Simulation summary

lutetium and tantalum co-doped HfO2, monoclinic P21/c polymorph, 6.25% and 6.25% of cation sites respectively, 0 GPa, Hf28Lu2Ta2O64 quasirandom supercell, single configuration; HSE06 on r²SCAN+rVV10 geometries (remark: not checked against measurements); theoretical Eg (counting any defect levels) 5.2 eV
AlN(0001) with OH and H2O coadsorbed on first-layer Al at fractional coverages of 0.75 and 0.25, respectively, etch step *Al + *OH + HBr(g) → *Al-Br + H2O(g) (HBr turning OH into H2O), 1.00 nm² surface cell; r²SCAN+rVV10 (remark: not checked against measurements; a higher saddle may lie on the way; other bonds change too; the polar slab has an unscreened field; the saddle covers only a later part of the step; the saddle may be that of another motion; the surface is metastable, as it has a lower form); ΔE‡ relative to the initial state of the path 0.36 eV; ΔE‡ measured from the separated reactants -0.50 eV; overall Ea (max. rise from any state to a later one, incl. desorption) 0.60 eV
amorphous In-Zn mixed oxide with a molar In-to-Zn ratio of 1:1, In atom (bonded to 6 O; 3.81 Å from the defect) at interstitial H (charge -1; as a hydroxyl; nearest metals Zn at 2.4 Å, Zn at 2.5 Å, In at 2.5 Å, In at 2.6 Å and In at 2.7 Å); HSE06 on r²SCAN geometries (remark: such values missed their lab check, which had only other elements; a learned potential made the glass; it may ionize in a larger cell; metals trap two of the electrons, and in HSE06 such forms are almost never as stable as charge +1; includes a lasting rearrangement of the glass); ¹¹⁵In NMR quadrupolar coupling parameter C_Q 239 MHz
isolated Cu adatom at the B-type step (triangular microfacet) on Pt(111); RPBE (remark: the program warned about an electronic state); energy change for attachment to the step from the lower terrace, relative to the terrace site -0.462 eV
bare C54-TiSi2(001), reaction C3H9Si* + H2 → C3H10Si + H* at a full inhibitor layer of (dimethylamino)trimethylsilane (bound by SiMe3(NMe2) → SiC3H9* + C2H6N*; 1.3 per nm²), 1.57 nm² cell, gas at 10 Pa; transition-state theory on r²SCAN+rVV10 (remark: this method missed its lab check on layers' densities and losses; a higher saddle may lie on the way; the slab has a lower form); log10 of the probability of reaction per gas-surface collision at 250 °C -5.0
unstrained Si0.5Ge0.5(001) with an overlayer of SiO2, Si atom (bonded to 2 O at 1.62 to 1.65 Å, 1 Si at 2.28 Å and 1 Ge at 2.36 Å; 0.9 Å into the Si0.5Ge0.5 from the interface) in a stack; PBEsol ΔSCF on HSE06 geometries (remark: atoms' shifts narrowly missed their lab check; one small model of the interface; the alloy is an ordered stand-in; the frozen core made Si's shifts 12% too large in test molecules); ΔEB(Si 2p) referenced to the average line position inside the Si0.5Ge0.5 1.30 eV; initial-state Si 2p CLS (vs. Si0.5Ge0.5 interior average) 0.60 eV; screening contribution to the Si 2p binding energy shift relative to the average in the Si0.5Ge0.5 interior 0.70 eV
a-HfO2 slab with 6.7 surface OH per nm², reaction ethanedithiol → C2H5S2* + H* (by S-H scission; ethanedithiol = 1,2-ethanedithiol), in-plane cell area 1.19 nm², pressure of the gas 10 Pa; transition-state theory on HSE06-D3(BJ)//r²SCAN+rVV10 (remark: r2SCAN+rVV10 missed its lab check on sticking probabilities; one patch of a glass that a learned potential made; with estimated vibrations); decadic logarithm of the rate coefficient in s⁻¹ for reaction out of the adsorbed state at 250 °C 9.6
isolated neutral Cd–Au atom pair, lowest-energy state found, zero impact parameter, as a function of c.m. collision energy; scalar-relativistic ωB97M-V (remark: not checked against measurements); distance of closest approach r0 at E = 1 eV 2.124 Å; distance of closest approach r0 at E = 3 eV 1.994 Å; distance of closest approach r0 at E = 10 eV 1.783 Å; distance of closest approach r0 at E = 30 eV 1.548 Å; distance of closest approach r0 at E = 100 eV 1.266 Å; distance of closest approach r0 at E = 300 eV 1.007 Å